crystal; space group; theory; remark; hole effective mass (harmonic mean over directions) [m0]
Ba4TeSeH4; Cmmm; SCAN+rVV10; doubtful; 4.214
BaSrGa4O8; #162; DFT-LDA; doubtful; 2.866
GeBiTe3; #148; r2SCAN+D3(BJ)-ATM; -; 0.609
Ag2In2GeO6; #12; r2SCAN meta-GGA; -; 1.695